Simulation summary

InGaZnO4 in the amorphous phase, In atom (bonded to 5 O; 3.65 Å from the defect) at interstitial H (charge +1; as a hydroxyl; nearest metals In at 2.6 Å, Ga at 2.7 Å, Zn at 2.7 Å, Zn at 2.8 Å and Ga at 3.0 Å) by r2SCAN (remark: such values missed their lab check, which had only other elements; a learned potential made the glass; the sign means little, as η is near 1) → ¹¹⁵In quadrupolar coupling constant C_Q 143 MHz, asymmetry η_Q of the quadrupole coupling tensor 0.99
a-In-Ga-O (cation ratio In:Ga = 3:1), In atom (bonded to 5 O; to 6 O without the defect; 3.58 Å from the defect) at an O vacancy (charge 0; the missing O was bonded to 4 In; nearest metals In at 1.9 Å, In at 2.1 Å, In at 2.3 Å, In at 3.0 Å and Ga at 3.2 Å) by LAK on r2SCAN geometries (remark: such values missed their lab check, which had only other elements; a learned potential made the glass; it may ionize in a larger cell) → ¹¹⁵In quadrupolar coupling constant C_Q 260 MHz